Computed values

The (311) surface of YbAl3 (Pm-3m) (7.6 Å film) was studied in r2SCAN+D3(BJ)+SOC, where its density of states within about 0.2 eV of the Fermi energy equals 2.157 states/eV per atom.